PBEsol+U run on CdZnS2 in P3m1, #156, -1.2% [1-100] uniaxial strain finished: computed band-gap energy = 1.5 eV
LAK run on CrTiCN in Cm, #8, +2.4% [010] uniaxial strain finished: computed band-gap energy = 0.0 eV